Task: estimate the an estimate of Ce³⁺'s light (r2SCAN+U ΔSCF and a learned potential's force constants, scaled to measurement) result for monoclinic AlYBa2O5 (space group P21/m) (site: Ba).
Answer: estimated Eem (Ce³⁺, 5d→4f) 2.53 eV

Q: What does HSE06+D3 give for monoclinic Rb2SeS4 (space group C2)?
A: The calculated band gap is 2.42 eV.